Crystal  Symmetry  System  Theory  Result
WTi2SiC4  P3m1, no. 156  -  DFT (PBEsol)  second-order elastic constant C33 294.1 GPa; second-order elastic constant C44 43.75 GPa; Poisson's ratio from the Hill-averaged bulk and shear moduli 0.366; polycrystalline longitudinal sound velocity 6.772 km/s; polycrystalline shear wave velocity 3.117 km/s; elastic Debye temperature θD 454.6 K
VNi2Zn  P4/mmm, no. 123  Al_Zn center, on 1 of 8 sublattice sites  r2SCAN meta-GGA  density of electronic states g(E) within roughly 0.4 eV on either side of the Fermi level 0.684 states/eV per atom